Simulation summary

## a Ga dangling bond (backed by three N) near the interface of HfO2 on GaN(0001), 0.7 Å into the GaN from interface 1, the Ga face, (0001), of GaN against HfO2, total charge 0, reaction: Ga• + HF → Ga-F + H
LC-ωPBE + transition-state theory with a kT/h prefactor results
remark: one path at one site in one model; the released atom ends up bonded, not free; not checked against measurements
log10 of the zero-point-corrected forward rate per second (at 125 °C): 5.7
log10 of the zero-point-corrected forward rate per second (at 400 °C): 8.9

## O vacancy near the interface of SiO2 on both polar faces of 4H-SiC, 1.2 Å into the amorphous SiO2 from interface 2, the C face, (000-1), of 4H-SiC against SiO2, total charge 0, reaction: among the atoms of Si-Si + H2, a step that breaks H-H and forms Si-H and Si-H
r2SCAN + transition-state theory with a kT/h prefactor results
remark: one path at one site in one model; a more direct path may be much lower; not checked against measurements
log10 of the zero-point-corrected forward rate per second (at 125 °C): 1.7
log10 of the zero-point-corrected forward rate per second (at 400 °C): 6.5
log10 of the zero-point-corrected reverse rate per second (at 125 °C): -21.8
log10 of the zero-point-corrected reverse rate per second (at 400 °C): -7.4

## gallium dangling bond back-bonded to three nitrogen atoms near the interface of SiO2 on polar Al0.25Ga0.75N faces, 0.6 Å into the Al0.25Ga0.75N from interface 1, the metal face, (0001), of Al0.25Ga0.75N against SiO2, total charge 0, reaction: among the atoms of Ga• + NH3, a step that breaks N-H and forms Ga-H
r2SCAN+rVV10 + transition-state theory with a kT/h prefactor results
remark: one path at one site in one model; a more direct path may be much lower; not checked against measurements
log10 of the zero-point-corrected forward rate per second (at 125 °C): -1.5
log10 of the zero-point-corrected forward rate per second (at 400 °C): 4.6

## dangling bond of N3≡Ga• type near the Al0.25Ga0.75N(0001)/Al2O3 interface, 0.9 Å into the Al0.25Ga0.75N from interface 1, the Ga face, (0001), of Al0.25Ga0.75N against Al2O3, total charge 0, reaction: among the atoms of Ga-F + H2O, a step that breaks Ga-F, O-Al, Al-F and O-H and forms O-H, Al-O and Al-F
r2SCAN+rVV10 + transition-state theory with a kT/h prefactor results
remark: one path at one site in one model; a more direct path may be much lower; the reactants have a lower arrangement; not checked against measurements
log10 of the zero-point-corrected forward rate per second (at 125 °C): 2.6
log10 of the zero-point-corrected forward rate per second (at 400 °C): 7.0

## Si•(O₂Si) dangling bond near the Si(110)/SiO2 boundary, 1.4 Å into the amorphous SiO2 from interface 1, total charge 0, reaction: Si-Cl + H2O → Si-OH + HCl
RPBE + transition-state theory with a kT/h prefactor results
remark: one path at one site in one model; a higher saddle may be missing; not checked against measurements
log10 of the zero-point-corrected forward rate per second (at 125 °C): 1.3
log10 of the zero-point-corrected forward rate per second (at 400 °C): 6.3
log10 of the zero-point-corrected reverse rate per second (at 125 °C): -1.3
log10 of the zero-point-corrected reverse rate per second (at 400 °C): 4.7

## an O vacancy near the interface of Al-doped HfO2/SiO2 on Si(001), 0.8 Å into the amorphous SiO2 from interface 2, the first interface of SiO2 with HfO2, total charge 0, reaction: Si-Si + H2 → Si-H + H-Si
HSE06 + transition-state theory with a kT/h prefactor results
remark: one path at one site in one model; an end point may not be fully relaxed; may include a change elsewhere in the stack; more than one step, with one saddle converged; not checked against measurements
log10 of the zero-point-corrected forward rate per second (at 125 °C): -20.9
log10 of the zero-point-corrected forward rate per second (at 400 °C): -6.9

## O vacancy in the vicinity of the a-SiO2/a-HfO2 interface, 2.9 Å into the amorphous HfO2 from interface 2, total charge +1, reaction: H in the O vacancy → the vacancy + H on a nearby anion
HSE06 + transition-state theory with a kT/h prefactor results
remark: one path at one site in one model; not checked against measurements
log10 of the zero-point-corrected forward rate per second (at 125 °C): -28.5
log10 of the zero-point-corrected forward rate per second (at 400 °C): -11.3

## a regular Ga-O bond near the interface of amorphous SiO2 on β-Ga2O3(-201), 0.0 Å into the β-Ga2O3 from interface 1, total charge 0, reaction: Ga-O + H2O → Ga-OH + H-O
HSE06 + transition-state theory with a kT/h prefactor results
remark: one path at one site in one model; the bonds that change differ from those named; not checked against measurements
log10 of the zero-point-corrected forward rate per second (at 125 °C): 8.8
log10 of the zero-point-corrected forward rate per second (at 400 °C): 10.7
log10 of the zero-point-corrected reverse rate per second (at 125 °C): 2.7
log10 of the zero-point-corrected reverse rate per second (at 400 °C): 7.1

## Si dangling bond back-bonded to two Si and one O near the Al2O3/Si(001) interface, 0.6 Å into the Si from interface 1, the upper (001) face of Si against Al2O3, total charge 0, reaction: among the atoms of Si-H + HCl, a step that breaks Si-H and O-H and forms Si-Cl, Al-O and H-H
HSE06 + transition-state theory with a kT/h prefactor results
remark: one path at one site in one model; a more direct path may be much lower; not checked against measurements
log10 of the zero-point-corrected forward rate per second (at 125 °C): -1.0
log10 of the zero-point-corrected forward rate per second (at 400 °C): 4.9

## SiO2 on pseudomorphic Si0.75Ge0.25(001) with the in-plane lattice constant of Si, Si dangling bond (backed by two Si and one Ge, a centre of the Pb family) near the interface, 0.9 Å into the Si0.75Ge0.25 from interface 1, total charge 0, reaction: Si• + H2S → Si-SH + H
r2SCAN + transition-state theory with a kT/h prefactor results
remark: one path at one site in one model; the released atom ends up bonded, not free; not checked against measurements
log10 of the zero-point-corrected forward rate per second (at 125 °C): 8.8
log10 of the zero-point-corrected forward rate per second (at 400 °C): 10.7
log10 of the zero-point-corrected reverse rate per second (at 125 °C): 2.3
log10 of the zero-point-corrected reverse rate per second (at 400 °C): 6.9

## threefold-coordinated As with a dangling bond, bonded to one As, one Ga and one In, near the interface of Al2O3 on the As-terminated In0.5Ga0.5As(001) surface, 1.3 Å into the In0.5Ga0.5As from interface 1, the upper As-terminated (001) face of In0.5Ga0.5As against Al2O3, total charge 0, reaction: As-H + NH3 → As-NH2 + H2
HISS + transition-state theory with a kT/h prefactor results
remark: one path at one site in one model; may include a change elsewhere in the stack; not checked against measurements
log10 of the zero-point-corrected forward rate per second (at 125 °C): -17.2
log10 of the zero-point-corrected forward rate per second (at 400 °C): -4.7
log10 of the zero-point-corrected reverse rate per second (at 125 °C): -3.0
log10 of the zero-point-corrected reverse rate per second (at 400 °C): 3.7

## regular Al-O bond near the interface of amorphous Al2O3 on SnO(001), 0.4 Å into the amorphous Al2O3 from interface 1, total charge 0, reaction: Al-O + H2O → Al-OH + H-O
RPBE + transition-state theory with a kT/h prefactor results
remark: one path at one site in one model; may include a change elsewhere in the stack; not checked against measurements
log10 of the zero-point-corrected forward rate per second (at 125 °C): 9.5
log10 of the zero-point-corrected forward rate per second (at 400 °C): 11.1
log10 of the zero-point-corrected reverse rate per second (at 125 °C): 9.1
log10 of the zero-point-corrected reverse rate per second (at 400 °C): 10.9

## V_O near the interface of HfO2/SiO2 on Si0.75Ge0.25(001) pseudomorphically strained to Si, 0.3 Å into the Si0.75Ge0.25 from interface 1, the upper (001) face of Si0.75Ge0.25 against SiO2, total charge 0, reaction: Si-Si + H2S → Si-SH + H-Si
HISS + transition-state theory with a kT/h prefactor results
remark: one path at one site in one model; an end point may not be fully relaxed; more than one step, with one saddle converged; not checked against measurements
log10 of the zero-point-corrected forward rate per second (at 125 °C): -12.9
log10 of the zero-point-corrected forward rate per second (at 400 °C): -2.1

## a Si dangling bond (backed by three N) near the interface of Si3N4 on the polar faces of Al0.25Ga0.75N, 5.1 Å into the amorphous Si3N4 from interface 2, the N face, (000-1), of Al0.25Ga0.75N against Si3N4, total charge 0, reaction: among the atoms of Si-H + NH3, a step that breaks Si-H, Si-H and N-H and forms Si-H, Si-H and H-N
r2SCAN + transition-state theory with a kT/h prefactor results
remark: one path at one site in one model; a more direct path may be much lower; not checked against measurements
log10 of the zero-point-corrected forward rate per second (at 125 °C): -9.5
log10 of the zero-point-corrected forward rate per second (at 400 °C): -0.1
log10 of the zero-point-corrected reverse rate per second (at 125 °C): -9.5
log10 of the zero-point-corrected reverse rate per second (at 400 °C): -0.1

## O monovacancy close to the am-Al2O3/beta-Ga2O3(-201) heterointerface, 6.0 Å into the β-Ga2O3 from interface 1, total charge +2, reaction: H in the O vacancy + H on a nearby anion → the vacancy + H2
HSE06 + transition-state theory with a kT/h prefactor results
remark: one path at one site in one model; not checked against measurements
log10 of the zero-point-corrected forward rate per second (at 125 °C): -0.2
log10 of the zero-point-corrected forward rate per second (at 400 °C): 5.4
log10 of the zero-point-corrected reverse rate per second (at 125 °C): 6.1
log10 of the zero-point-corrected reverse rate per second (at 400 °C): 9.1

## regular Si-O bond near the interface of SiO2 on the polar faces of GaN, 1.3 Å into the amorphous SiO2 from interface 1, the Ga face, (0001), of GaN against SiO2, total charge 0, reaction: among the atoms of Si-O + HCl, a step that breaks O-H and forms O-H
HISS + transition-state theory with a kT/h prefactor results
remark: one path at one site in one model; a more direct path may be much lower; not checked against measurements
log10 of the zero-point-corrected forward rate per second (at 125 °C): 0.4
log10 of the zero-point-corrected forward rate per second (at 400 °C): 5.7
log10 of the zero-point-corrected reverse rate per second (at 125 °C): -3.0
log10 of the zero-point-corrected reverse rate per second (at 400 °C): 3.7

## vacant oxygen site near the boundary between (11-20)-oriented ZnO and its amorphous Al2O3 overlayer, 5.5 Å into the ZnO from interface 1, total charge +2, reaction: H in the O vacancy + H on a nearby anion → the vacancy + H2
HSE06 + transition-state theory with a kT/h prefactor results
remark: one path at one site in one model; the reactants have a lower arrangement; not checked against measurements
log10 of the zero-point-corrected forward rate per second (at 125 °C): -1.1
log10 of the zero-point-corrected forward rate per second (at 400 °C): 4.9

## near-interface Ge dangling-bond defect backed by one Ge and two Si at SiO2 on relaxed Si0.25Ge0.75(001), 0.9 Å into the Si0.25Ge0.75 from interface 1, total charge 0, reaction: Ge-H + H′2 → Ge-H′ + HH′
RPBE + transition-state theory with a kT/h prefactor results
remark: one path at one site in one model; the same calculation in HSE06 missed its lab check
log10 of the zero-point-corrected forward rate per second (at 125 °C): -23.8
log10 of the zero-point-corrected forward rate per second (at 400 °C): -8.6

## Si dangling bond back-bonded to two Si and one O near the HfO2/Si(001) interface, 0.4 Å into the Si from interface 1, the upper (001) face of Si against HfO2, total charge 0, reaction: Si-H + HF → Si-F + H2
r2SCAN+rVV10 + transition-state theory with a kT/h prefactor results
remark: one path at one site in one model; not checked against measurements
log10 of the zero-point-corrected forward rate per second (at 125 °C): 6.2
log10 of the zero-point-corrected forward rate per second (at 400 °C): 9.2
log10 of the zero-point-corrected reverse rate per second (at 125 °C): -8.2
log10 of the zero-point-corrected reverse rate per second (at 400 °C): 0.7

## near-interface trivalent silicon (two N back bonds, one O back bond), Si4O5N2 on Si(001), 1.9 Å into the amorphous Si4O5N2 from interface 1, total charge 0, reaction: Si-F + H2O → Si-OH + HF
r2SCAN+rVV10 + transition-state theory with a kT/h prefactor results
remark: one path at one site in one model; not checked against measurements
log10 of the zero-point-corrected forward rate per second (at 125 °C): -10.6
log10 of the zero-point-corrected forward rate per second (at 400 °C): -0.7
log10 of the zero-point-corrected reverse rate per second (at 125 °C): -7.2
log10 of the zero-point-corrected reverse rate per second (at 400 °C): 1.3

## regular Ge-Ge bond site near the interface in model 2 of the GeO2/Ge(001) stack, 0.0 Å into the Ge from interface 1, total charge 0, reaction: Ge-Ge + H2O → Ge-OH + H-Ge
r2SCAN + transition-state theory with a kT/h prefactor results
remark: one path at one site in one model; the bonds that change differ from those named; not checked against measurements
log10 of the zero-point-corrected forward rate per second (at 125 °C): -7.3
log10 of the zero-point-corrected forward rate per second (at 400 °C): 1.2
log10 of the zero-point-corrected reverse rate per second (at 125 °C): 0.7
log10 of the zero-point-corrected reverse rate per second (at 400 °C): 5.9

## Si dangling bond (backed by one Ge, one O and one Si) near the interface of HfO2/SiO2 on Si0.5Ge0.5(001) strained to Si, 0.7 Å into the Si0.5Ge0.5 from interface 1, the upper (001) face of Si0.5Ge0.5 against SiO2, total charge 0, reaction: among the atoms of Si• + H2S, a step that breaks Ge-Si, Hf-S and S-H and forms Si-H and Si-S
HSE06 + transition-state theory with a kT/h prefactor results
remark: one path at one site in one model; a more direct path may be much lower; not checked against measurements
log10 of the zero-point-corrected forward rate per second (at 125 °C): -10.6
log10 of the zero-point-corrected forward rate per second (at 400 °C): -0.8
log10 of the zero-point-corrected reverse rate per second (at 125 °C): -9.3
log10 of the zero-point-corrected reverse rate per second (at 400 °C): 0.0

## a regular Si-O bond near the interface of Al2O3 on 4H-SiC(0001), 0.0 Å into the amorphous Al2O3 from interface 1, the Si face, (0001), of 4H-SiC against Al2O3, total charge 0, reaction: Si-O + H2 → Si-H + H-O
HISS + transition-state theory with a kT/h prefactor results
remark: one path at one site in one model; not checked against measurements
log10 of the zero-point-corrected forward rate per second (at 125 °C): -18.5
log10 of the zero-point-corrected forward rate per second (at 400 °C): -5.4
log10 of the zero-point-corrected reverse rate per second (at 125 °C): -2.8
log10 of the zero-point-corrected reverse rate per second (at 400 °C): 3.9

## an O dangling bond (backed by three Hf) near the interface of amorphous HfO2 on monolayer MoS2, 1.4 Å into the amorphous HfO2 from interface 2, total charge 0, reaction: O-H → bare O + H on a nearby anion
r2SCAN+rVV10 + transition-state theory with a kT/h prefactor results
remark: one path at one site in one model; not checked against measurements
log10 of the zero-point-corrected forward rate per second (at 125 °C): 9.8
log10 of the zero-point-corrected forward rate per second (at 400 °C): 11.3
log10 of the zero-point-corrected reverse rate per second (at 125 °C): 9.6
log10 of the zero-point-corrected reverse rate per second (at 400 °C): 11.2